DFT results

Crystal	Space group	Method	Density [g/cm³]	Energy above competing phases [meV/atom]	Cohesive energy [eV/atom]	States at Fermi level [per eV per atom]
Ir<sub>2</sub>V<sub>11</sub>Si<sub>3</sub>	#25	DFT-r2SCAN	8.19	47	5.52	0.90